Formula & Symmetry & System & Method & Remark & Result \\
\hline
tetragonal Li2AlInTe4 & I-4, no. 82 & - & MACE-MPA-0 (machine-learned potential) & - & transverse sound velocity vt of the polycrystalline aggregate 1.706 km/s; θD from elastic constants 178.7 K \\
orthorhombic NbWMo2S8 & Pmm2, no. 25 & neutral S-site vacancy (site 4 of 4), 24-atom cell, μi = μi(pure element) & r2SCAN+rVV10 & doubtful: it includes the strain energy of another functional's geometry & defect formation enthalpy ΔHf 3.19 eV \\